Calculations on an ordered monolayer of the sulfonic acid C6H6O3S (R-SO3H → RSO3* + H*, R = phenyl, H* on a surface anion) on unpassivated (010) face of β-Ga₂O₃ (4.37 molecules per nm², 3 per cell) with rev-vdW-DF2 yield a mean number of surface anchoring bonds of 1.67 per molecule and a mean d(O_mol–Ga_surf) of 2.04 Å.
With rev-vdW-DF2, we obtain for an ordered monolayer of the thiol C6H6S (R-SH → RS* + ½ H2, R = phenyl) on pristine Al(111) (3.63 molecules per nm², 1 per cell) a mean number of surface anchoring bonds of 2 per molecule and a mean d(S_mol–Al_surf) of 2.46 Å.
Calculations on an ordered monolayer of the carboxylic acid C13H10O2 (R-COOH → RCOO* + ½ H2, R = biphenyl-4-yl) on pristine Cu(100) (4.51 molecules per nm², 2 per cell) with rev-vdW-DF2 yield a mean number of surface anchoring bonds of 3 per molecule and a mean d(O_mol–Cu_surf) of 2.08 Å.
With rev-vdW-DF2, we obtain for an ordered monolayer of C6H6O (R-OH → RO* + H*, R = phenyl, H* on a surface anion) on uncovered (101̄0) surface of hexagonal wurtzite-type ZnO (2.98 molecules per nm², 1 per cell) a mean number of surface anchoring bonds of 2 per molecule, a d(O_mol–Zn_surf) of 2.00 Å and a d(C_mol–Zn_surf) of 2.24 Å.
With rev-vdW-DF2, we obtain for an ordered monolayer of the thiol C12H10S (R-SH → RS* + H*, R = biphenyl-4-yl, H* on a surface anion) on bare rutile TiO2(110) (2.61 molecules per nm², 1 per cell) (remark: sensitive to the slab's thickness) a mean number of surface anchoring bonds of 1 per molecule and a d(S_mol–Ti_surf) of 2.42 Å.
With rev-vdW-DF2, we obtain for an ordered monolayer of the phosphonic acid C6H2F5O3P (R-PO(OH)2 → RPO3H* + H*, R = pentafluorophenyl, H* on a surface anion) on rutile SnO₂, clean (110) surface (2.33 molecules per nm², 1 per cell) (remark: sensitive to the slab's thickness; protons moved, so the layer isn't quite the equation's product) a mean number of surface anchoring bonds of 2 per molecule and a mean d(O_mol–Sn_surf) of 2.06 Å.
With rev-vdW-DF2, we obtain for an ordered monolayer of the thiol C7H8S (R-SH → RS* + ½ H2, R = benzyl) on pristine Pt(111) (3.75 molecules per nm², 1 per cell) a mean number of surface anchoring bonds of 2 per molecule and a mean d(S_mol–Pt_surf) of 2.30 Å.
Calculations on an ordered monolayer of the thiol C6H6S (R-SH → RS* + ½ H2, R = phenyl) on pristine Mo(110) (4.09 molecules per nm², 2 per cell) with rev-vdW-DF2 (remark: a ring has leant over, and binds through its carbons) yield a mean number of surface anchoring bonds of 5.5 per molecule and a mean d(C_mol–Mo_surf) of 2.42 Å.
Calculations on an ordered monolayer of C6H6O (R-OH → RO* + H*, R = phenyl, H* on a surface anion) on bare monoclinic WO3(001) (1.84 molecules per nm², 1 per cell) with rev-vdW-DF2 (remark: protons moved, so the layer isn't quite the equation's product) yield a mean number of surface anchoring bonds of 1 per molecule and a d(O_mol–W_surf) of 2.34 Å.